Calculated properties

body-centered cubic Pt by EAM (force field) → energy relative to the fcc structure 19.58 meV/atom
hcp Ag in P6$_3$/mmc by PET-OMat-S (machine-learned potential) → energy relative to the fcc structure -0.38 meV/atom
dhcp Pd in P63/mmc by MEAM (force field) → energy relative to the fcc structure 10.16 meV/atom
Cu in Im$\bar{3}$m by DFT-PBEsol (remark: doubtful: it includes the strain energy of another functional's geometry) → energy relative to the fcc structure 35.09 meV/atom
Ni in Cmcm by WC (remark: doubtful: it includes the strain energy of another functional's geometry) → energy relative to the fcc structure 221.3 meV/atom
Al in Cmcm by PW91 (remark: doubtful: it includes the strain energy of another functional's geometry) → energy relative to the fcc structure 70.73 meV/atom